compound & case & method & r$_{min}$(Sb–P), charge state q = -1 [Å] & displacement of Sb from the lattice site in charge state -1 [Å] \\
\hline
GaP (gallium monophosphide) & point defect $\mathrm{Sb_{Ga}}$ & HSE06 hybrid DFT & 2.55 & 0.81 \\